NbPd5As [P4/mmm]; DFT-r2SCAN; shear modulus of elasticity: 45.0 GPa; elastic modulus: 124 GPa; Poisson's ratio: 0.38; ρ: 10.4 g cm⁻³; bulk modulus (K): 172 GPa; universal anisotropy index (5G_V/GR + KV/KR − 6): 0.83
Ge1 Sc5 Se5 [C2/m]; DFT-r2SCAN; shear modulus of elasticity: 50.2 GPa; elastic modulus: 122 GPa; Poisson's ratio: 0.22; ρ: 4.73 g cm⁻³; bulk modulus (K): 72.7 GPa; universal anisotropy index (5G_V/GR + KV/KR − 6): 0.39
HfZrNb2Si2 [I4mm]; DFT-r2SCAN; shear modulus of elasticity: 66.6 GPa; elastic modulus: 175 GPa; Poisson's ratio: 0.32; ρ: 7.91 g cm⁻³; bulk modulus (K): 159 GPa; universal anisotropy index (5G_V/GR + KV/KR − 6): 5.7
ordered Ba0.5Sr0.5Pd [Amm2]; DFT-r2SCAN; shear modulus of elasticity: 17.5 GPa; elastic modulus: 45.4 GPa; Poisson's ratio: 0.30; ρ: 6.29 g cm⁻³; bulk modulus (K): 37.4 GPa; universal anisotropy index (5G_V/GR + KV/KR − 6): 0.28
ordered Zr0.5Ti0.5Ir [Cmcm]; DFT-r2SCAN; shear modulus of elasticity: 64.5 GPa; elastic modulus: 175 GPa; Poisson's ratio: 0.36; ρ: 13 g cm⁻³; bulk modulus (K): 199 GPa; universal anisotropy index (5G_V/GR + KV/KR − 6): 2.7
EuCuIn4 [Cmcm]; DFT-r2SCAN; shear modulus of elasticity: 28.8 GPa; elastic modulus: 73.6 GPa; Poisson's ratio: 0.28; ρ: 7.96 g cm⁻³; bulk modulus (K): 54.9 GPa; universal anisotropy index (5G_V/GR + KV/KR − 6): 0.33
LaBiS3 (lanthanum bismuth sulfide) [P21/m]; r2SCAN+rVV10; shear modulus of elasticity: 26.7 GPa; elastic modulus: 70.4 GPa; Poisson's ratio: 0.32; ρ: 5.68 g cm⁻³; bulk modulus (K): 63.5 GPa; universal anisotropy index (5G_V/GR + KV/KR − 6): 1.0
ordered Hf0.5Zr0.5O2 [Cmmm]; DFT-r2SCAN; shear modulus of elasticity: 104 GPa; elastic modulus: 268 GPa; Poisson's ratio: 0.30; ρ: 7.26 g cm⁻³; bulk modulus (K): 216 GPa; universal anisotropy index (5G_V/GR + KV/KR − 6): 1.7
Ag1 Ge2 In1 O6 [C2/c]; DFT-r2SCAN; shear modulus of elasticity: 36.3 GPa; elastic modulus: 97.0 GPa; Poisson's ratio: 0.34; ρ: 5.91 g cm⁻³; bulk modulus (K): 89.8 GPa; universal anisotropy index (5G_V/GR + KV/KR − 6): 0.59
HgSbP [P3m1]; r2SCAN+rVV10; shear modulus of elasticity: 16.7 GPa; elastic modulus: 43.7 GPa; Poisson's ratio: 0.31; ρ: 8.17 g cm⁻³; bulk modulus (K): 36.1 GPa; universal anisotropy index (5G_V/GR + KV/KR − 6): 5.6
La4CoCu intermetallic [P21/m]; DFT-r2SCAN; shear modulus of elasticity: 13.0 GPa; elastic modulus: 34.5 GPa; Poisson's ratio: 0.33; ρ: 6.55 g cm⁻³; bulk modulus (K): 31.4 GPa; universal anisotropy index (5G_V/GR + KV/KR − 6): 0.51
Sc2Ni3Si (scandium nickel silicide) [P63/mmc]; DFT-r2SCAN; shear modulus of elasticity: 84.3 GPa; elastic modulus: 214 GPa; Poisson's ratio: 0.27; ρ: 5.98 g cm⁻³; bulk modulus (K): 156 GPa; universal anisotropy index (5G_V/GR + KV/KR − 6): 0.40
La2Ag3Al5 intermetallic [Ibam]; DFT-r2SCAN; shear modulus of elasticity: 43.0 GPa; elastic modulus: 110 GPa; Poisson's ratio: 0.27; ρ: 5.77 g cm⁻³; bulk modulus (K): 81.0 GPa; universal anisotropy index (5G_V/GR + KV/KR − 6): 0.48
LaNi2As2 (lanthanum nickel arsenide) [P4/nmm]; DFT-r2SCAN; shear modulus of elasticity: 58.1 GPa; elastic modulus: 151 GPa; Poisson's ratio: 0.30; ρ: 7.92 g cm⁻³; bulk modulus (K): 124 GPa; universal anisotropy index (5G_V/GR + KV/KR − 6): 0.09
Ni8Ir intermetallic [I4/mmm]; DFT-r2SCAN; shear modulus of elasticity: 111 GPa; elastic modulus: 287 GPa; Poisson's ratio: 0.29; ρ: 11.1 g cm⁻³; bulk modulus (K): 231 GPa; universal anisotropy index (5G_V/GR + KV/KR − 6): 0.70
NiAuAl4 [P4/mmm]; DFT-r2SCAN; shear modulus of elasticity: 53.0 GPa; elastic modulus: 138 GPa; Poisson's ratio: 0.31; ρ: 6.09 g cm⁻³; bulk modulus (K): 118 GPa; universal anisotropy index (5G_V/GR + KV/KR − 6): 0.23
BaCuSb (barium copper antimonide) [I41md]; r2SCAN+rVV10; shear modulus of elasticity: 31.9 GPa; elastic modulus: 79.1 GPa; Poisson's ratio: 0.24; ρ: 6.27 g cm⁻³; bulk modulus (K): 50.9 GPa; universal anisotropy index (5G_V/GR + KV/KR − 6): 0.05
LaYGaGe (lanthanum yttrium gallium germanide) [Amm2]; DFT-r2SCAN; shear modulus of elasticity: 45.6 GPa; elastic modulus: 112 GPa; Poisson's ratio: 0.22; ρ: 6.03 g cm⁻³; bulk modulus (K): 67.5 GPa; universal anisotropy index (5G_V/GR + KV/KR − 6): 0.29
WCr [Imma]; DFT-r2SCAN; shear modulus of elasticity: 132 GPa; elastic modulus: 332 GPa; Poisson's ratio: 0.26; ρ: 14 g cm⁻³; bulk modulus (K): 229 GPa; universal anisotropy index (5G_V/GR + KV/KR − 6): 0.23
Ca2Pt4Al3 intermetallic [Cmce]; DFT-r2SCAN; shear modulus of elasticity: 44.2 GPa; elastic modulus: 118 GPa; Poisson's ratio: 0.34; ρ: 9.76 g cm⁻³; bulk modulus (K): 124 GPa; universal anisotropy index (5G_V/GR + KV/KR − 6): 0.74
Sc5ZrN4 (scandium zirconium nitride) [C2/m]; DFT-r2SCAN; shear modulus of elasticity: 108 GPa; elastic modulus: 262 GPa; Poisson's ratio: 0.21; ρ: 4.37 g cm⁻³; bulk modulus (K): 149 GPa; universal anisotropy index (5G_V/GR + KV/KR − 6): 0.13
Zn3Ga8 [Pm-3m]; DFT-r2SCAN; shear modulus of elasticity: 28.2 GPa; elastic modulus: 73.9 GPa; Poisson's ratio: 0.31; ρ: 6.30 g cm⁻³; bulk modulus (K): 65.1 GPa; universal anisotropy index (5G_V/GR + KV/KR − 6): 0.02
CuIn2 [Fm-3m]; DFT-r2SCAN; shear modulus of elasticity: 33.6 GPa; elastic modulus: 87.0 GPa; Poisson's ratio: 0.29; ρ: 7.81 g cm⁻³; bulk modulus (K): 70.4 GPa; universal anisotropy index (5G_V/GR + KV/KR − 6): 0.02
Co2Al2Ge (cobalt aluminum germanide) [P-3m1]; DFT-r2SCAN; shear modulus of elasticity: 98.2 GPa; elastic modulus: 246 GPa; Poisson's ratio: 0.25; ρ: 6.14 g cm⁻³; bulk modulus (K): 165 GPa; universal anisotropy index (5G_V/GR + KV/KR − 6): 0.13